Computed values

A top Mg atom (originally bonded to 5 Cl) carrying 2 PMe3 on MgCl2 surface with (10-14) orientation (in-plane supercell area: 1.56 nm2) was studied in r²SCAN+rVV10 (remark: a state may be metastable), where its Bader charge of the Mg atom equals 1.69 e, its total Bader charge of the ligands equals 0.06 e, its outward displacement of the Mg atom equals 1.51 Å, its length of the Mg atom's shortest bond to the surface equals 2.46 Å and its number of the Mg atom's remaining bonds to the surface equals 3. Magnesium at the boron position in hexagonal BN was studied in r²SCAN+rVV10, where its Bader charge of the Mg atom (defect charge +1) equals 1.72 e, its Bader charge of the Mg atom (defect charge 0) equals 1.71 e and its Bader charge of the Mg atom (defect charge -1) equals 1.70 e.